compound  space group  case  functional  remark  result
Au₂GaSn₂  Cmc2₁  -  DFT (LDA)  doubtful: it includes the strain energy of another functional's geometry  formation energy from the elements -0.05 eV atom⁻¹
SnGe8Si3  Cm  neutral Ge vacancy (site 6 of 8), 24-atom cell, from the pure elements  N12  doubtful: it includes the strain energy of another functional's geometry  defect formation energy 2.24 eV